Simulation summary

## Al1 Ga1 Sb2 in P-4m2, interstitial Mn (Mn(i)), ordered alloy
r2SCAN+rVV10 results
distance from the Mn atom to its nearest neighbour, Ga (charge +2): 2.77 Å
distance from the Mn atom to its nearest neighbour, Ga (charge +1): 2.59 Å
distance from the Mn atom to its nearest neighbour, Ga (charge 0): 2.55 Å